DFT results

## L12 Ru₃Nb, substitutional Pb on the Nb site (Pb_Nb), 1 in every 8 substituted
DFT-PBEsol results
remark: doubtful
ΔE_sub: 2.90 eV

## Nb₅Ba₂O₉ in P4/mmm, No. 123, substitutional Sc on the Ba site (Sc_Ba), 1 in every 4 substituted
MACE-MPA-0 (machine-learned potential) results
ΔE_sub: 1.87 eV

## Pb₂Pt in I4/mcm, No. 140, substitutional As on the Pb site (As_Pb), 1 in every 16 substituted
SevenNet-l3i5 (machine-learned potential) results
ΔE_sub: 0.29 eV

## ScIn in P4/mmm, Zr substituting for Sc, 1 in 16
vdW-DF-cx results
remark: doubtful: it includes the strain energy of another functional's geometry
ΔE_sub: 0.32 eV

## Mg5Ag5Zn2 in C2/m, Sn substituting for Zn, 1 in 6
DFT-r2SCAN results
ΔE_sub: -0.11 eV

## Mg₂Sr₃ in P4/mbm, No. 127, substitutional Ca on the Sr site (Ca_Sr) (4-fold site), 1 in every 18 substituted
r2SCAN+SOC results
remark: doubtful: it includes the strain energy of another functional's geometry
ΔE_sub: 0.03 eV

## RuTiBa₂O₆ in P4/mmm, No. 123, substitutional P on the O site (P_O) (next to 2 Ru), 1 in every 18 substituted
DFT-r2SCAN results
ΔE_sub: 4.52 eV

## TiPt4Se10 in P-3m1, Bi substituting for Pt (site 1 of 2), 1 in 12
rVV10 results
ΔE_sub: 1.08 eV

## Mn₂YB₂ in I4/mmm, No. 139, substitutional Ga on the B site (Ga_B), 1 in every 10 substituted
DFT-PBEsol results
ΔE_sub: 1.08 eV

## HfBa₂Se₄ in P2₁/m, No. 11, substitutional Ta on the Hf site (Ta_Hf), 1 in every 4 substituted
DFT-HSE06 results
remark: doubtful: it includes the strain energy of another functional's geometry
ΔE_sub: 2.39 eV

## Ag2GaAl4 in R-3m, Zn substituting for Ag, 1 in 8
DFT-HSE06 results
ΔE_sub: 0.29 eV

## Zn₂Be₂STe₃ in P-4m2, No. 115, substitutional Au on the Be site (Au_Be), 1 in every 8 substituted
rSCAN results
remark: doubtful: it includes the strain energy of another functional's geometry
ΔE_sub: 1.56 eV